First-principles data

Crystal  Case  Theory  Remark  Result
amorphous-phase InGaZnO4  O atom (neighbours Zn at 1.96 Å (which has 3 O), In at 2.02 Å (5 O), In at 2.18 Å (6 O); 3.08 Å from the defect) at an O vacancy holding one H (charge +1; as H on metal; the missing O was bonded to 1 In and 3 Zn; nearest metals Zn at 1.9 Å, Zn at 2.0 Å, In at 2.0 Å, Zn at 2.8 Å and Zn at 3.3 Å)  LAK on r²SCAN geometries  such values missed their lab check; a learned potential made the glass; includes a lasting rearrangement of the glass  quadrupole coupling C_Q of ¹⁷O 3.05 MHz; field-gradient asymmetry η 0.69
amorphous In-Ga-Zn oxide (In:Ga:Zn = 2:2:1)  O atom (bonded to 2 In and 1 Ga; 3.53 Å from the defect) at interstitial H (charge +1; as a hydroxyl; nearest metals Ga at 2.5 Å, Ga at 2.5 Å, In at 2.6 Å, Ga at 2.7 Å and In at 3.1 Å)  r2SCAN  such values missed their lab check; a learned potential made the glass; the sign means little, as η is near 1  quadrupole coupling C_Q of ¹⁷O -4.30 MHz; field-gradient asymmetry η 0.99
a-InGaO (In:Ga = 2:1)  O atom (bonded to 1 In and 2 Ga at 1.84 to 2.18 Å), defect-free, quenched sample 1  LAK on r²SCAN geometries  such values missed their lab check; a learned potential made the glass  quadrupole coupling C_Q of ¹⁷O 3.61 MHz
amorphous mixed oxide of indium, gallium and zinc in the atomic proportions 4:1:1  O atom (bonded to 3 In; 2.87 Å from the defect) at an O vacancy (charge +2; the missing O was bonded to 3 In and 1 Zn; nearest metals In at 2.3 Å, In at 2.4 Å, In at 2.4 Å, Zn at 2.7 Å and Ga at 3.6 Å)  LAK on r²SCAN geometries  such values missed their lab check; a learned potential made the glass; includes a lasting rearrangement of the glass  quadrupole coupling C_Q of ¹⁷O 3.70 MHz
amorphous mixed oxide of indium, gallium and zinc in the atomic proportions 3:1:2  O atom (neighbours In at 2.08 Å (which has 5 O), In at 2.11 Å (4 O), In at 2.15 Å (5 O); 2.4 Å from the defect) at an O vacancy (charge 0; the missing O was bonded to 4 In; nearest metals In at 1.7 Å, In at 2.1 Å, In at 2.2 Å, In at 2.4 Å and Ga at 3.4 Å)  r2SCAN  such values missed their lab check; a learned potential made the glass; includes a lasting rearrangement of the glass  quadrupole coupling C_Q of ¹⁷O 4.29 MHz; field-gradient asymmetry η 0.11
amorphous In-Ga-Zn oxide (In:Ga:Zn = 1:2:1)  O atom (bonded to 2 Ga and 1 Zn; 3.73 Å from the defect) at an O vacancy (charge +2; the missing O was bonded to 2 Ga and 1 Zn; nearest metals Zn at 2.2 Å, Ga at 2.3 Å, Ga at 2.6 Å, Zn at 3.3 Å and Zn at 3.5 Å)  HSE06 on r²SCAN geometries  such values missed their lab check; a learned potential made the glass  quadrupole coupling C_Q of ¹⁷O 6.17 MHz
a-GaZnO (Ga:Zn = 1:2)  O atom (bonded to 1 Ga and 2 Zn; 2.54 Å from the defect) at interstitial H (charge -1; as H on metal; nearest metals Zn at 1.7 Å, Zn at 1.7 Å, Zn at 2.6 Å, Ga at 2.6 Å and Zn at 3.4 Å)  LAK on r²SCAN geometries  such values missed their lab check; a learned potential made the glass; usually not the lowest form at this charge  quadrupole coupling C_Q of ¹⁷O 5.27 MHz
amorphous In-Ga oxide (In:Ga = 1:2)  O atom (bonded to 2 Ga; to 1 In and 2 Ga without the defect; 1.58 Å from the defect) at interstitial H (charge +1; as a hydroxyl; nearest metals Ga at 2.3 Å, In at 2.5 Å, Ga at 2.7 Å, Ga at 2.8 Å and In at 3.1 Å)  r2SCAN  such values missed their lab check; a learned potential made the glass  quadrupole coupling C_Q of ¹⁷O -5.50 MHz; field-gradient asymmetry η 0.59
a-InGaO (In:Ga = 3:1)  O atom (bonded to 3 In and 1 Ga; 2.88 Å from the defect) at an O vacancy (charge 0; the missing O was bonded to 1 In and 2 Ga; nearest metals Ga at 1.6 Å, Ga at 1.9 Å, In at 2.0 Å, Ga at 3.2 Å and In at 3.2 Å)  HSE06 on r²SCAN geometries  such values missed their lab check; a learned potential made the glass; the sign means little, as η is near 1  quadrupole coupling C_Q of ¹⁷O 2.43 MHz
amorphous mixed oxide of indium, gallium and zinc in the atomic proportions 1:1:2  O atom (bonded to 1 In and 2 Zn; 3.68 Å from the defect) at an O vacancy (charge +2; the missing O was bonded to 1 Ga and 2 Zn; nearest metals Zn at 2.4 Å, Zn at 2.5 Å, Ga at 3.0 Å, Zn at 3.6 Å and Zn at 3.6 Å)  HSE06 on r²SCAN geometries  such values missed their lab check; a learned potential made the glass  quadrupole coupling C_Q of ¹⁷O 2.87 MHz
amorphous In-Ga-Zn oxide (In:Ga:Zn = 5:1:3)  O atom (bonded to 3 In and 1 Zn at 2.08 to 2.23 Å), defect-free, quenched sample 1  HSE06 on r²SCAN geometries  such values missed their lab check; a learned potential made the glass  quadrupole coupling C_Q of ¹⁷O -3.83 MHz
amorphous mixed oxide of indium, gallium and zinc in the atomic proportions 2:3:1  O atom (bonded to 2 In and 2 Ga; 3.05 Å from the defect) at an O vacancy holding two H (charge +2; as one H on metal and a hydroxyl; the missing O was bonded to 1 In and 2 Ga; nearest metals Ga at 2.0 Å, In at 2.0 Å, Ga at 2.5 Å, Zn at 3.5 Å and Ga at 3.5 Å)  r2SCAN  such values missed their lab check; a learned potential made the glass  quadrupole coupling C_Q of ¹⁷O 2.71 MHz; field-gradient asymmetry η 0.45
amorphous mixed oxide of indium, gallium and zinc in the atomic proportions 2:1:1  O atom (bonded to 3 In at 2.05 to 2.20 Å), defect-free, quenched sample 1  LAK on r²SCAN geometries  such values missed their lab check; a learned potential made the glass; the sign means little, as η is near 1  quadrupole coupling C_Q of ¹⁷O -3.65 MHz
a-InZnO (In:Zn = 1:5)  O atom (bonded to 2 In and 2 Zn; 3.66 Å from the defect) at interstitial H (charge -1; as a hydroxyl; nearest metals Zn at 2.4 Å, Zn at 2.5 Å, In at 2.6 Å, Zn at 2.7 Å and In at 2.9 Å)  r2SCAN  such values missed their lab check; a learned potential made the glass; it may ionize in a larger cell; metals trap two of the electrons, and in HSE06 such forms are almost never as stable as charge +1  quadrupole coupling C_Q of ¹⁷O 2.62 MHz; field-gradient asymmetry η 0.77
amorphous mixed oxide of indium, gallium and zinc in the atomic proportions 5:1:6  O atom (bonded to 4 In and 1 Zn at 2.05 to 2.63 Å), defect-free, quenched sample 3  r2SCAN  such values missed their lab check; a learned potential made the glass  quadrupole coupling C_Q of ¹⁷O 1.16 MHz; field-gradient asymmetry η 0.77
a-InGaO (In:Ga = 1:1)  O atom (bonded to 2 In and 1 Ga; 2.87 Å from the defect) at an O vacancy holding one H (charge +1; as H on metal; the missing O was bonded to 1 In and 2 Ga; nearest metals Ga at 1.7 Å, In at 2.2 Å, Ga at 2.8 Å, In at 3.4 Å and Ga at 3.6 Å)  HSE06 on r²SCAN geometries  such values missed their lab check; a learned potential made the glass; includes a lasting rearrangement of the glass  quadrupole coupling C_Q of ¹⁷O 5.57 MHz